DFT results

Task: estimate the r2SCAN+rVV10 shifted to the HSE06 gap result for DyAg(C2O4)(SO4)·H2O in C2/m.
Answer: refractive index at 589 nm (along b) 1.66, refractive index at 589 nm (at 18° from c) 1.66 and refractive index at 589 nm (at 44° from a) 1.80

Q: What does r2SCAN + spin-orbit coupling give for Zr3Ni3Bi4 in I-43d?
A: The r2SCAN gap with the coupling is 0.44 eV.